Relaxed structures from a DFT study of interstitial Na in ScAl7N8 (Cm)

They can include metastable forms and reference structures, such as a clean host or a free molecule. Learned potentials proposed many of the starting structures, and made any amorphous part.

A periodic cell (Al28N32NaSc4, charge -2, net moment 1 μB), relaxed in HSE06:
65
Lattice="-5.0116 6.3218 5.4805 5.0116 6.3218 -5.4805 -5.0257 6.3218 -5.484" pbc="T T T"
Al 0.089 10.977 -8.118
N -0.616 9.424 -7.383
Al -2.509 15.753 -7.363
Al -2.494 9.488 -7.332
Al -2.433 12.607 -7.301
N -0.538 12.573 -7.279
N -3.142 9.636 -5.589
N 2.176 9.424 -5.53
N -2.961 12.628 -5.481
N -2.988 15.743 -5.481
Sc -0.044 9.293 -5.369
Al -4.914 15.744 -5.442
Al -0.858 6.652 -5.265
Al 1.974 7.721 -4.658
N -5.626 10.975 -4.572
Al -2.453 11.05 -4.57
Al -2.46 14.16 -4.554
N -5.033 8.024 -4.477
N -0.58 11.116 -4.528
N -5.574 14.28 -4.494
Al -3.06 8.039 -4.439
N -5.373 17.201 -4.415
N -1.277 8.095 -4.231
Al -0.004 7.953 -2.867
Al 0.053 4.795 -2.806
N 1.979 4.752 -2.777
Al -5.061 11.027 -2.843
Al 0.083 10.977 -2.802
N -3.041 4.713 -2.688
N 2.03 7.825 -2.697
N -3.076 11.062 -2.718
Al -4.984 14.181 -2.68
N -3.035 14.188 -2.742
Al -5.05 7.895 -2.644
N -3.212 7.909 -2.452
N -0.399 12.62 -2.056
N -0.589 6.338 -1.976
N -0.505 3.155 -1.93
N -5.647 9.514 -1.911
Al -7.55 12.599 -1.924
N -5.669 12.594 -1.915
Al -2.238 12.657 -1.939
Al -2.41 3.128 -1.84
Al -2.483 6.326 -1.826
Al -2.416 9.454 -1.797
N -0.511 9.496 -1.743
Na -4.074 11.616 -0.623
Al -0.01 3.195 -0.067
Al -4.954 6.256 0.023
N -3.007 6.291 0.04
Sc 0.01 6.317 -0.046
Sc -5.095 9.438 0.037
N -7.902 12.614 -0.049
N -2.255 12.563 -0.034
Sc -0.107 12.623 -0.006
N -2.966 9.541 0.053
Al -2.468 4.649 0.898
Al -2.432 7.915 0.924
N -5.591 7.761 0.953
Al -7.578 11.025 0.952
Al -2.198 10.993 1.011
N -5.688 11.183 0.953
N -3.051 4.675 2.703
Al -4.911 7.893 2.686
N -3.043 7.909 2.712

A periodic cell (Al28N32NaSc4, charge -1, net moment 2 μB), relaxed in HSE06:
65
Lattice="-5.0116 6.3218 5.4805 5.0116 6.3218 -5.4805 -5.0257 6.3218 -5.484" pbc="T T T"
Al 0.013 11.069 -8.284
N -0.539 9.477 -7.527
Al 2.416 9.476 -7.466
Al -2.441 9.469 -7.303
Al -2.447 12.6 -7.271
N -0.536 12.576 -7.219
N -2.924 6.339 -5.484
Sc -0.109 9.465 -5.527
N 2.127 9.457 -5.523
Sc -5.011 12.538 -5.47
N -2.927 12.603 -5.456
Al -4.986 15.821 -5.455
N -3.033 15.795 -5.454
N -2.363 9.498 -5.432
Al -2.256 7.805 -4.57
Al -2.449 14.192 -4.556
N -5.581 14.267 -4.561
N -5.582 17.343 -4.556
N -0.391 7.746 -4.451
Al 2.395 7.803 -4.469
N -5.7 10.9 -4.496
Al -2.225 11.142 -4.518
N -0.368 11.176 -4.457
N -5.821 7.966 -4.212
Na -4.066 9.438 -4.133
N -3.123 4.783 -2.775
Al 0.011 4.782 -2.769
N -3.09 11.047 -2.759
Al -4.99 14.222 -2.801
N -3.115 14.184 -2.788
N 1.942 4.733 -2.716
N -3.073 7.911 -2.75
Al 0.047 7.867 -2.661
Al -5.07 11.104 -2.692
Al 0.099 11.054 -2.686
Al -5.054 7.832 -2.579
N 1.915 7.861 -2.614
N -0.715 3.248 -2.031
N -0.615 12.576 -2
Al -2.504 6.319 -1.851
N -0.628 6.308 -1.907
N -5.594 9.498 -1.862
Al -7.492 9.464 -1.809
Al -2.422 9.49 -1.811
N -0.521 9.471 -1.82
Al -7.478 12.675 -1.807
N -5.56 12.68 -1.828
Al -2.465 12.663 -1.831
Al -0.865 2.924 -0.161
Sc -0.072 0.243 -0.036
N -3.006 6.341 0.003
N -2.928 9.469 0.002
Al -4.954 12.599 0.003
N -3.057 12.56 0.004
Al -4.918 6.341 0.07
Sc -4.991 9.485 0.067
Al -2.431 7.914 0.938
Al -2.418 11.029 0.941
Al -7.503 11.096 0.91
Al -2.552 4.748 0.969
N -5.582 7.806 0.999
N -5.617 11.165 0.96
N -3.055 7.906 2.743
N -3.021 4.739 2.808
Al -5.002 7.904 2.828

A periodic cell (Al28N32NaSc4, charge -1), relaxed in HSE06 with forces of up to 0.17 eV/Å left:
65
Lattice="-5.0116 6.3218 5.4805 5.0116 6.3218 -5.4805 -5.0257 6.3218 -5.484" pbc="T T T"
Al -0.017 11.084 -8.282
N -0.536 9.481 -7.524
Al 2.366 9.52 -7.496
Al -2.452 9.464 -7.295
Al -2.451 12.601 -7.257
N -0.545 12.573 -7.188
N 2.154 9.42 -5.553
N -2.896 6.348 -5.486
Sc -4.994 6.555 -5.5
Sc -0.1 9.488 -5.521
Sc -5.016 12.536 -5.476
N -2.343 9.489 -5.423
N -2.932 12.601 -5.441
Al -4.986 15.818 -5.449
N -3.023 15.796 -5.438
Al -2.224 7.811 -4.552
N -5.583 14.265 -4.563
N -5.59 17.342 -4.561
N -0.362 7.759 -4.456
N -5.683 10.883 -4.509
Al -2.227 11.135 -4.515
Al -2.436 14.186 -4.53
Al 2.381 7.813 -4.44
N -0.364 11.173 -4.438
N -5.84 7.894 -4.231
Na -4.074 9.406 -4.15
N -3.163 4.821 -2.792
Al -0.001 4.815 -2.802
N -3.08 7.91 -2.753
N -3.102 11.023 -2.768
Al -4.995 14.222 -2.805
N -3.121 14.178 -2.768
N 1.938 4.739 -2.718
Al 0.045 7.88 -2.654
Al -5.074 11.082 -2.702
Al 0.088 11.067 -2.662
Al -5.079 7.812 -2.588
N 1.908 7.868 -2.596
N -0.811 3.324 -2.136
N -0.637 6.327 -1.915
N -5.597 9.478 -1.863
Al -2.5 12.616 -1.855
N -0.652 12.567 -1.941
Al -2.512 6.324 -1.85
Al -7.493 9.466 -1.795
Al -2.43 9.481 -1.806
N -0.526 9.474 -1.813
Al -7.464 12.674 -1.824
N -5.551 12.672 -1.845
Al -0.766 2.905 -0.27
N -2.997 6.325 0.008
N -2.939 9.47 0.004
Al -4.938 12.616 -0.022
N -3.046 12.59 -0.014
Al -4.913 6.348 0.098
Sc -5.004 9.47 0.086
Al -2.437 7.911 0.941
Al -2.423 11.043 0.93
Al -7.485 11.097 0.918
N -5.603 11.193 0.919
Al -2.523 4.717 0.956
N -5.572 7.796 1.046
N -3.04 7.903 2.745
N -3.023 4.735 2.804
Al -5.004 7.945 2.946

A periodic cell (Al28N32NaSc4, charge +1), relaxed in DD-RSH-CAM:
65
Lattice="-5.0116 6.3218 5.4805 5.0116 6.3218 -5.4805 -5.0257 6.3218 -5.484" pbc="T T T"
Al 0.034 11.046 -8.261
N -0.515 9.472 -7.499
Al 2.42 9.472 -7.465
Al -2.413 9.472 -7.32
Al -2.447 12.59 -7.282
N -0.538 12.592 -7.282
N -2.924 6.337 -5.47
Sc -5.007 6.368 -5.466
Sc -0.126 9.472 -5.499
N 2.125 9.472 -5.511
Sc -5.007 12.576 -5.466
N -2.924 12.607 -5.47
Al -4.984 15.794 -5.455
N -3.029 15.794 -5.462
N -2.415 9.472 -5.447
Al -2.455 14.193 -4.563
Al -2.241 7.804 -4.543
Al 2.393 7.802 -4.477
N -5.739 7.978 -4.461
N -5.739 10.966 -4.462
Al -2.242 11.14 -4.542
N -5.589 14.275 -4.533
N -5.589 17.312 -4.533
N -0.385 7.741 -4.45
N -0.385 11.203 -4.45
Na -4.063 9.472 -4.119
N -3.092 4.764 -2.773
N -3.086 7.904 -2.773
N -3.087 11.039 -2.772
Al -4.977 14.219 -2.781
N -3.092 14.18 -2.773
Al 0.02 4.735 -2.729
N 1.944 4.717 -2.716
Al -5.075 7.831 -2.681
Al 0.065 7.854 -2.666
N 1.952 7.857 -2.652
Al -5.075 11.113 -2.681
Al 0.065 11.09 -2.667
N -0.653 3.15 -1.873
Al -2.501 6.324 -1.853
N -0.619 6.292 -1.904
N -5.615 9.472 -1.944
Al -2.501 12.62 -1.853
N -0.619 12.652 -1.904
Al -7.511 9.472 -1.823
Al -2.418 9.472 -1.817
N -0.515 9.472 -1.824
Al -7.459 12.676 -1.802
N -5.55 12.674 -1.801
Al -0.972 3.15 -0.05
Al -4.941 6.359 0.031
N -3.032 6.365 -0.004
Sc -4.997 9.472 0.002
N -2.935 9.472 -0.008
Al -4.941 12.586 0.031
N -3.032 12.579 -0.004
Al -2.441 7.926 0.942
Al -2.441 11.018 0.942
Al -7.466 11.073 0.917
Al -2.618 4.82 1.004
N -5.591 7.82 0.984
N -5.59 11.124 0.984
N -3.06 4.765 2.829
Al -4.992 7.887 2.751
N -3.067 7.905 2.765

A periodic cell (Al28N32NaSc4, net moment 1 μB), relaxed in DD-RSH-CAM:
65
Lattice="-5.0116 6.3218 5.4805 5.0116 6.3218 -5.4805 -5.0257 6.3218 -5.484" pbc="T T T"
Al 0.012 11.063 -8.276
N -0.519 9.476 -7.513
Al 2.386 9.49 -7.476
Al -2.429 9.466 -7.3
Al -2.452 12.593 -7.269
N -0.544 12.586 -7.244
N -2.885 6.329 -5.476
Sc -4.981 6.485 -5.483
N 2.142 9.449 -5.527
Sc -0.117 9.482 -5.506
Sc -5.011 12.554 -5.47
N -2.926 12.603 -5.455
Al -4.986 15.813 -5.451
N -2.338 9.489 -5.425
N -3.028 15.793 -5.449
Al -2.228 7.806 -4.554
N -5.582 14.272 -4.551
N -5.58 17.345 -4.554
N -0.368 7.745 -4.45
Al 2.359 7.803 -4.453
N -5.716 10.92 -4.485
Al -2.226 11.143 -4.526
Al -2.445 14.19 -4.548
N -0.369 11.202 -4.439
N -5.83 7.939 -4.346
Na -4.051 9.439 -4.148
N -3.126 4.788 -2.782
Al 0.005 4.756 -2.753
N -3.089 7.906 -2.772
N -3.093 11.031 -2.772
Al -4.986 14.22 -2.794
N -3.11 14.176 -2.774
N 1.94 4.722 -2.713
Al 0.051 7.863 -2.657
Al -5.076 11.094 -2.696
Al 0.072 11.093 -2.661
Al -5.093 7.827 -2.646
N 1.921 7.861 -2.615
N -0.748 3.21 -1.993
Al -2.51 6.323 -1.856
N -0.631 6.302 -1.908
N -5.614 9.475 -1.91
Al -2.511 12.618 -1.851
N -0.643 12.633 -1.914
Al -7.51 9.47 -1.807
Al -2.423 9.476 -1.816
N -0.521 9.479 -1.821
Al -7.454 12.674 -1.813
N -5.547 12.668 -1.825
Al -0.871 3.04 -0.127
N -3.015 6.348 -0.003
Sc -4.993 9.471 0.031
N -2.93 9.473 -0.005
Al -4.95 12.591 0.012
N -3.052 12.579 -0.009
Al -4.925 6.356 0.058
Al -2.432 7.92 0.936
Al -2.426 11.034 0.935
Al -7.469 11.077 0.921
Al -2.577 4.773 0.982
N -5.578 7.813 1.006
N -5.592 11.143 0.964
N -3.047 7.903 2.748
N -3.047 4.753 2.82
Al -4.987 7.909 2.816

A periodic cell (Al28N32NaSc4, charge -2, net moment 1 μB), relaxed in DD-RSH-CAM:
65
Lattice="-5.0116 6.3218 5.4805 5.0116 6.3218 -5.4805 -5.0257 6.3218 -5.484" pbc="T T T"
Al 0.087 10.976 -8.123
N -0.618 9.426 -7.383
Al -2.51 15.751 -7.365
Al -2.495 9.489 -7.333
Al -2.429 12.61 -7.301
N -0.535 12.574 -7.28
N -3.135 9.637 -5.586
N 2.172 9.428 -5.533
N -2.96 12.63 -5.481
N -2.992 15.741 -5.481
Sc -0.048 9.294 -5.37
Al -4.918 15.746 -5.44
Al -0.864 6.643 -5.263
Al 1.98 7.723 -4.657
N -5.624 10.972 -4.571
Al -2.453 11.055 -4.569
Al -2.458 14.16 -4.555
N -5.018 8.024 -4.477
N -0.582 11.116 -4.528
N -5.576 14.281 -4.494
Al -3.053 8.039 -4.439
N -5.379 17.201 -4.415
N -1.275 8.085 -4.238
Al -0.011 7.952 -2.866
Al 0.051 4.797 -2.805
N 1.979 4.753 -2.776
Al -5.063 11.024 -2.843
Al 0.082 10.979 -2.803
N -3.044 4.712 -2.69
N 2.027 7.824 -2.696
N -3.077 11.063 -2.716
Al -4.985 14.184 -2.681
N -3.033 14.19 -2.743
Al -5.04 7.897 -2.647
N -3.206 7.911 -2.452
N -0.403 12.62 -2.057
N -0.594 6.336 -1.974
N -0.503 3.154 -1.926
N -5.649 9.511 -1.913
Al -7.546 12.596 -1.927
N -5.67 12.593 -1.921
Al -2.239 12.658 -1.937
Al -2.407 3.129 -1.84
Al -2.487 6.326 -1.825
Al -2.416 9.456 -1.793
N -0.514 9.498 -1.743
Na -4.072 11.626 -0.624
Al 0.001 3.195 -0.062
N -7.899 12.607 -0.051
Al -4.957 6.256 0.025
N -3.008 6.292 0.042
Sc 0.01 6.317 -0.044
Sc -5.093 9.438 0.034
N -2.252 12.565 -0.033
Sc -0.108 12.622 -0.007
N -2.968 9.543 0.055
Al -2.465 4.648 0.898
Al -2.432 7.917 0.927
N -5.59 7.763 0.953
Al -7.576 11.02 0.952
Al -2.202 10.997 1.01
N -5.689 11.178 0.954
N -3.053 4.675 2.701
Al -4.912 7.89 2.686
N -3.046 7.909 2.713

A periodic cell (Al28N32NaSc4, charge -3), relaxed in DD-RSH-CAM with forces of up to 0.10 eV/Å left:
65
Lattice="-5.0116 6.3218 5.4805 5.0116 6.3218 -5.4805 -5.0257 6.3218 -5.484" pbc="T T T"
Al 0.085 11.003 -8.142
Al -2.465 9.467 -7.357
N -0.602 9.46 -7.436
N -0.559 12.55 -7.258
Al -2.443 12.594 -7.264
N -3.099 9.597 -5.61
N 2.075 9.385 -5.526
Sc -0.102 9.228 -5.429
Sc -5.054 12.618 -5.41
N -2.974 12.61 -5.449
Al -4.898 15.803 -5.434
N -2.967 15.771 -5.449
Al -0.87 6.809 -4.997
N -5.648 10.829 -4.687
Al 1.931 7.715 -4.579
Al -2.412 11.018 -4.58
Al -2.445 14.162 -4.56
N -5.014 8.007 -4.461
N -0.546 11.097 -4.54
N -5.573 14.365 -4.544
Al -3.078 8.033 -4.387
N -5.41 17.258 -4.427
N -1.359 8.251 -3.93
Al -5.014 10.907 -2.985
N 1.974 4.75 -2.773
Al 0.058 4.799 -2.768
Al 0.025 7.957 -2.768
N -3.043 11.004 -2.758
Al 0.091 11.008 -2.8
N -3.031 14.184 -2.754
N -3.037 4.709 -2.679
Al -5 14.176 -2.711
N 2.085 7.845 -2.625
Al -5.093 7.871 -2.617
N -3.286 7.855 -2.371
N -5.642 12.497 -2.423
N -0.436 12.629 -2.068
Al -2.268 12.637 -1.955
N -0.516 3.121 -1.944
N -0.571 6.324 -1.893
Al -2.36 9.397 -1.873
N -5.638 9.519 -1.908
Al -7.406 12.609 -1.94
Al -2.43 3.105 -1.828
Al -2.477 6.31 -1.788
Al -7.501 9.462 -1.844
N -0.449 9.549 -1.718
Na -4.266 11.805 -0.753
Al 0.047 3.127 -0.13
Al -4.933 6.248 0.022
Sc -5.046 9.478 0.032
N -2.953 9.545 0.022
N -7.873 12.632 -0.024
N -2.336 12.588 -0.049
Sc -0.12 12.631 -0.025
N -2.983 6.268 0.069
Al -2.474 4.604 0.906
N -5.569 7.775 0.922
Al -2.415 7.931 0.917
Al -7.541 11.044 0.968
Al -2.253 11.014 0.972
N -5.669 11.218 0.993
N -3.058 4.671 2.717
Al -4.905 7.876 2.661
N -3.041 7.904 2.703

A periodic cell (Al28N32NaSc4, net moment 1 μB), relaxed in DD-RSH-CAM with forces of up to 0.21 eV/Å left:
65
Lattice="-5.0116 6.3218 5.4805 5.0116 6.3218 -5.4805 -5.0257 6.3218 -5.484" pbc="T T T"
Al 0.056 11.03 -8.173
N -0.592 9.428 -7.551
Al 2.42 9.488 -7.444
Al -2.445 9.463 -7.326
Al -2.466 12.597 -7.28
N -0.575 12.617 -7.291
Sc -0.122 9.581 -5.554
N -2.911 6.345 -5.476
N 2.181 9.433 -5.504
N -2.464 9.493 -5.457
N -2.961 12.614 -5.468
N -3.023 15.794 -5.464
Sc -4.991 6.357 -5.436
Al -4.98 15.799 -5.431
Al -2.218 7.831 -4.564
Al -2.451 14.185 -4.563
N -0.371 7.76 -4.465
Al 2.401 7.811 -4.478
N -5.716 7.968 -4.451
N -5.729 10.954 -4.461
Al -2.282 11.148 -4.529
N -5.586 14.269 -4.544
N -5.576 17.311 -4.497
N -0.467 11.231 -4.374
Na -4.068 9.463 -4.088
N -3.061 4.769 -2.797
N -3.08 7.909 -2.769
N -3.107 11.042 -2.751
Al -4.985 14.209 -2.789
N -3.092 14.186 -2.763
Al 0.016 4.737 -2.742
N 1.93 4.723 -2.718
Al -5.081 7.828 -2.675
Al 0.064 7.868 -2.689
N 1.947 7.866 -2.655
Al -5.082 11.113 -2.676
Al 0.052 11.092 -2.647
N -0.644 3.147 -1.888
Al -2.496 6.323 -1.86
N -0.617 6.299 -1.924
N -5.621 9.473 -1.945
N -0.619 12.657 -1.869
Al -7.516 9.472 -1.826
Al -2.416 9.474 -1.806
N -0.515 9.472 -1.8
Al -2.498 12.622 -1.839
Al -7.463 12.678 -1.812
N -5.554 12.67 -1.806
Al -0.947 3.13 -0.056
Al -4.916 6.269 0.005
Sc -0.009 6.25 0.005
N -2.993 6.372 -0.001
Sc -4.995 9.451 -0.001
N -2.931 9.477 0.003
Al -4.935 12.6 0.034
N -3.024 12.583 0.004
Al -2.438 7.928 0.947
Al -7.453 11.077 0.904
Al -2.617 4.794 0.974
N -5.587 7.792 0.967
Al -2.429 11.021 0.956
N -5.58 11.117 0.966
Al -5.003 7.87 2.739
N -3.064 4.762 2.816
N -3.089 7.893 2.755

A periodic cell (Al28N32NaSc4, charge -1, net moment 2 μB), relaxed in DD-RSH-CAM:
65
Lattice="-5.0116 6.3218 5.4805 5.0116 6.3218 -5.4805 -5.0257 6.3218 -5.484" pbc="T T T"
Al 0.015 11.066 -8.282
N -0.538 9.477 -7.524
Al 2.42 9.473 -7.465
Al -2.439 9.468 -7.301
Al -2.445 12.6 -7.272
N -0.536 12.58 -7.223
N -2.924 6.337 -5.484
Sc -0.113 9.467 -5.522
N 2.126 9.463 -5.518
Sc -5.01 12.541 -5.471
N -2.926 12.604 -5.458
Al -4.988 15.821 -5.454
N -3.033 15.796 -5.455
N -2.357 9.499 -5.43
Al -2.258 7.806 -4.572
Al -2.448 14.192 -4.556
N -5.581 14.269 -4.557
N -5.584 17.344 -4.554
N -0.396 7.744 -4.453
Al 2.404 7.801 -4.474
N -5.7 10.903 -4.494
Al -2.228 11.142 -4.52
N -0.374 11.181 -4.459
N -5.816 7.964 -4.215
Na -4.064 9.44 -4.134
N -3.123 4.78 -2.775
Al 0.008 4.781 -2.768
N -3.075 7.912 -2.751
N -3.089 11.048 -2.758
Al -4.99 14.224 -2.799
N -3.118 14.185 -2.791
N 1.941 4.731 -2.714
Al 0.048 7.864 -2.666
Al -5.069 11.101 -2.692
Al 0.098 11.056 -2.691
Al -5.056 7.836 -2.584
N 1.915 7.86 -2.62
N -0.717 3.248 -2.03
N -0.612 12.573 -1.999
Al -2.505 6.319 -1.852
N -0.63 6.309 -1.909
N -5.599 9.497 -1.864
Al -7.496 9.464 -1.812
Al -2.419 9.489 -1.812
N -0.519 9.47 -1.823
Al -7.476 12.673 -1.806
N -5.559 12.677 -1.827
Al -2.462 12.669 -1.827
Al -0.87 2.925 -0.159
Sc -0.071 0.239 -0.038
N -3.006 6.343 0.004
N -2.927 9.468 0.001
Al -4.955 12.597 0.008
N -3.06 12.554 0.008
Al -4.919 6.342 0.07
Sc -4.99 9.484 0.065
Al -2.429 7.915 0.939
Al -2.42 11.026 0.942
Al -7.5 11.095 0.911
Al -2.548 4.752 0.971
N -5.583 7.806 0.999
N -5.617 11.163 0.961
N -3.053 7.905 2.743
N -3.025 4.74 2.806
Al -5.003 7.903 2.828

A periodic cell (Al28N32NaSc4, charge -1), relaxed in DD-RSH-CAM with forces of up to 0.17 eV/Å left:
65
Lattice="-5.0116 6.3218 5.4805 5.0116 6.3218 -5.4805 -5.0257 6.3218 -5.484" pbc="T T T"
Al -0.015 11.081 -8.281
N -0.534 9.48 -7.522
Al 2.369 9.521 -7.496
Al -2.449 9.464 -7.293
Al -2.45 12.601 -7.257
N -0.545 12.576 -7.191
N 2.158 9.42 -5.55
N -2.894 6.346 -5.486
Sc -4.991 6.548 -5.5
Sc -0.104 9.487 -5.517
Sc -5.015 12.54 -5.477
N -2.339 9.49 -5.421
N -2.93 12.601 -5.442
Al -4.987 15.818 -5.449
N -3.023 15.796 -5.439
Al -2.226 7.812 -4.555
N -5.583 14.267 -4.56
N -5.591 17.34 -4.558
N -0.368 7.756 -4.456
N -5.683 10.888 -4.506
Al -2.227 11.135 -4.517
Al -2.434 14.186 -4.529
Al 2.387 7.812 -4.437
N -0.368 11.178 -4.438
N -5.839 7.891 -4.237
Na -4.073 9.407 -4.151
N -3.163 4.82 -2.793
Al -0.006 4.812 -2.8
N -3.083 7.91 -2.755
N -3.102 11.021 -2.769
Al -4.995 14.223 -2.804
N -3.121 14.179 -2.768
N 1.937 4.738 -2.717
Al 0.044 7.877 -2.657
Al -5.075 11.079 -2.702
Al 0.084 11.072 -2.665
Al -5.084 7.814 -2.595
N 1.906 7.867 -2.598
N -0.813 3.322 -2.131
Al -2.514 6.325 -1.852
N -0.639 6.327 -1.916
N -5.603 9.477 -1.867
Al -2.503 12.614 -1.856
N -0.656 12.568 -1.938
Al -7.497 9.466 -1.796
Al -2.428 9.479 -1.807
N -0.525 9.473 -1.815
Al -7.46 12.673 -1.824
N -5.549 12.67 -1.843
Al -0.767 2.912 -0.266
N -2.998 6.326 0.007
N -2.936 9.47 0.004
Al -4.939 12.615 -0.016
N -3.047 12.59 -0.012
Al -4.914 6.348 0.099
Sc -5.002 9.47 0.08
Al -2.435 7.912 0.942
Al -2.422 11.043 0.931
Al -7.482 11.097 0.918
N -5.601 11.19 0.921
Al -2.52 4.719 0.958
N -5.572 7.798 1.044
N -3.036 7.902 2.745
N -3.027 4.736 2.803
Al -5.002 7.944 2.942
